{"compound": "In-Ga-O in the amorphous phase (In:Ga at. ratio 2:1)", "system": "In atom (bonded to 6 O; 3.66 Å from the defect) at an O vacancy holding one H (charge +1; as H on metal; the missing O was bonded to 2 In and 1 Ga; nearest metals Ga at 1.9 Å, In at 2.1 Å, In at 2.7 Å, In at 3.3 Å and In at 3.5 Å)", "method": "r²SCAN", "remark": "such values missed their lab check, which had only other elements; a learned potential made the glass", "quadrupole coupling C_Q of ¹¹⁵In [MHz]": 239, "field-gradient asymmetry η": 0.85}
{"compound": "In-Zn-O in the amorphous phase (In:Zn at. ratio 1:1)", "system": "In atom (bonded to 6 O; 3.87 Å from the defect) at an O vacancy with one H 4.1 Å away (charge -1; as H on metal; the missing O was bonded to 2 In and 2 Zn; the metals nearest to the vacant site are Zn at 1.6 Å, In at 1.8 Å, In at 2.5 Å, In at 3.1 Å and Zn at 3.3 Å)", "method": "HSE06 on r2SCAN geometries", "remark": "such values missed their lab check, which had only other elements; a learned potential made the glass; metals trap two of the electrons, and in HSE06 such forms are almost never as stable as charge +1", "quadrupole coupling C_Q of ¹¹⁵In [MHz]": 206}
{"compound": "non-crystalline In–Ga–Zn oxide with [In]:[Ga]:[Zn] = 3:2:1", "system": "In atom (bonded to 6 O at 2.14 to 2.28 Å), quenched structure 7, no defects", "method": "HSE06 on r2SCAN geometries", "remark": "such values missed their lab check, which had only other elements; a learned potential made the glass", "quadrupole coupling C_Q of ¹¹⁵In [MHz]": -140}
{"compound": "amorphous In-Ga-Zn oxide (In:Ga:Zn = 4:1:1)", "system": "In atom (bonded to 5 O at 2.07 to 2.54 Å), defect-free, quenched sample 6", "method": "HSE06 on r2SCAN geometries", "remark": "such values missed their lab check, which had only other elements; a learned potential made the glass", "quadrupole coupling C_Q of ¹¹⁵In [MHz]": -182}
{"compound": "In-Ga-O in the amorphous phase (In:Ga at. ratio 1:2)", "system": "In atom (bonded to 6 O; 3.75 Å from the defect) at interstitial H (charge +1; as a hydroxyl; nearest metals Ga at 2.5 Å, Ga at 2.7 Å, Ga at 2.7 Å, In at 2.7 Å and Ga at 3.3 Å)", "method": "LAK on r2SCAN geometries", "remark": "such values missed their lab check, which had only other elements; a learned potential made the glass; the sign means little, as η is near 1", "quadrupole coupling C_Q of ¹¹⁵In [MHz]": -298}
{"compound": "amorphous In-Zn oxide (In:Zn = 5:1)", "system": "In atom (bonded to 6 O; 2.81 Å from the defect) at interstitial H (charge +1; as a hydroxyl; nearest metals Zn at 2.4 Å, In at 2.6 Å, Zn at 2.7 Å, In at 2.7 Å and In at 2.8 Å)", "method": "LAK on r2SCAN geometries", "remark": "such values missed their lab check, which had only other elements; a learned potential made the glass", "quadrupole coupling C_Q of ¹¹⁵In [MHz]": -237}
{"compound": "non-crystalline In–Ga–Zn oxide with [In]:[Ga]:[Zn] = 3:1:1", "system": "In atom (bonded to 5 O at 2.00 to 2.23 Å), quenched structure 6, no defects", "method": "HSE06 on r2SCAN geometries", "remark": "such values missed their lab check, which had only other elements; a learned potential made the glass", "quadrupole coupling C_Q of ¹¹⁵In [MHz]": -294}
{"compound": "non-crystalline In–Ga–Zn oxide with [In]:[Ga]:[Zn] = 2:1:1", "system": "In atom (bonded to 6 O; to 5 O without the defect; 3.45 Å from the defect) at interstitial H (charge -1; as a hydroxyl; nearest metals Zn at 2.6 Å, In at 2.7 Å, In at 3.0 Å, In at 3.1 Å and In at 3.1 Å)", "method": "LAK on r2SCAN geometries", "remark": "such values missed their lab check, which had only other elements; a learned potential made the glass; metals trap two of the electrons, and in HSE06 such forms are almost never as stable as charge +1; includes a lasting rearrangement of the glass", "quadrupole coupling C_Q of ¹¹⁵In [MHz]": 190}
{"compound": "non-crystalline In–Ga–Zn oxide with [In]:[Ga]:[Zn] = 2:1:2", "system": "In atom (bonded to 4 O; 3.92 Å from the defect) at interstitial H (charge -1; as H on metal; nearest metals Zn at 1.7 Å, Ga at 2.0 Å, Zn at 2.0 Å, Ga at 3.1 Å and Zn at 3.2 Å)", "method": "HSE06 on r2SCAN geometries", "remark": "such values missed their lab check, which had only other elements; a learned potential made the glass; usually not the lowest form at this charge", "quadrupole coupling C_Q of ¹¹⁵In [MHz]": 295}
{"compound": "In-Zn-O in the amorphous phase (In:Zn at. ratio 1:2)", "system": "In atom (bonded to 5 O; 2.98 Å from the defect) at an O vacancy holding one H (charge -1; as H on metal; the missing O was bonded to 5 Zn; nearest metals Zn at 1.8 Å, Zn at 1.9 Å, Zn at 2.1 Å, Zn at 2.2 Å and Zn at 2.3 Å)", "method": "LAK on r2SCAN geometries", "remark": "such values missed their lab check, which had only other elements; a learned potential made the glass; it may ionize in a larger cell; metals trap two of the electrons, and in HSE06 such forms are almost never as stable as charge +1; the sign means little, as η is near 1", "quadrupole coupling C_Q of ¹¹⁵In [MHz]": -115}
{"compound": "amorphous-phase In2O3", "system": "In atom (bonded to 5 O and 1 H; to 5 O without the defect; 1.98 Å from the defect) at interstitial H (charge -1; as H on metal; nearest metals In at 1.9 Å, In at 2.0 Å, In at 2.8 Å, In at 3.3 Å and In at 3.6 Å)", "method": "HSE06 on r2SCAN geometries", "remark": "such values missed their lab check, which had only other elements; a learned potential made the glass; usually not the lowest form at this charge", "quadrupole coupling C_Q of ¹¹⁵In [MHz]": -143}
{"compound": "amorphous In-Ga-Zn oxide (In:Ga:Zn = 5:1:6)", "system": "In atom (bonded to 6 O; to 5 O without the defect; 3.69 Å from the defect) at an O vacancy holding one H (charge +1; as H on metal; the missing O was bonded to 3 In and 1 Ga; nearest metals Ga at 1.7 Å, In at 2.4 Å, In at 2.4 Å, In at 2.8 Å and Zn at 3.5 Å)", "method": "r²SCAN", "remark": "such values missed their lab check, which had only other elements; a learned potential made the glass", "quadrupole coupling C_Q of ¹¹⁵In [MHz]": 266, "field-gradient asymmetry η": 0.43}
{"compound": "amorphous In-Ga-Zn oxide (In:Ga:Zn = 1:3:6)", "system": "In atom (bonded to 6 O at 2.11 to 2.37 Å), defect-free, quenched sample 6", "method": "HSE06 on r2SCAN geometries", "remark": "such values missed their lab check, which had only other elements; a learned potential made the glass", "quadrupole coupling C_Q of ¹¹⁵In [MHz]": 199}
{"compound": "non-crystalline In–Ga–Zn oxide with [In]:[Ga]:[Zn] = 1:1:4", "system": "In atom (with a share of the trapped electrons; neighbours O at 2.16, 2.20, 2.29, 2.40 and 2.55 Å; nearest metal Zn at 2.65 Å; 5.23 Å from the defect) at interstitial H (charge -1; as a hydroxyl; nearest metals Ga at 2.4 Å, Ga at 2.6 Å, Ga at 2.6 Å, Zn at 2.7 Å and Zn at 2.8 Å)", "method": "HSE06 on r2SCAN geometries", "remark": "such values missed their lab check, which had only other elements; a learned potential made the glass; it may ionize in a larger cell; metals trap two of the electrons, and in HSE06 such forms are almost never as stable as charge +1; includes a lasting rearrangement of the glass", "quadrupole coupling C_Q of ¹¹⁵In [MHz]": -272, "field-gradient asymmetry η": 0.56}
{"compound": "amorphous In-Ga oxide (In:Ga = 1:5)", "system": "In atom (bonded to 5 O; 3.49 Å from the defect) at interstitial H (charge -1; as H on metal; nearest metals Ga at 1.5 Å, Ga at 3.0 Å, Ga at 3.0 Å, Ga at 3.2 Å and Ga at 3.3 Å)", "method": "HSE06 on r2SCAN geometries", "remark": "such values missed their lab check, which had only other elements; a learned potential made the glass; usually not the lowest form at this charge; the sign means little, as η is near 1", "quadrupole coupling C_Q of ¹¹⁵In [MHz]": 227}
{"compound": "In-Ga-O in the amorphous phase (In:Ga at. ratio 1:1)", "system": "In atom (bonded to 5 O; 2.54 Å from the defect) at interstitial H (charge -1; as a hydroxyl; nearest metals Ga at 2.5 Å, In at 2.5 Å, In at 2.7 Å, In at 2.7 Å and In at 2.8 Å)", "method": "r²SCAN", "remark": "such values missed their lab check, which had only other elements; a learned potential made the glass; it may ionize in a larger cell; metals trap two of the electrons, and in HSE06 such forms are almost never as stable as charge +1; includes a lasting rearrangement of the glass", "quadrupole coupling C_Q of ¹¹⁵In [MHz]": 201, "field-gradient asymmetry η": 0.46}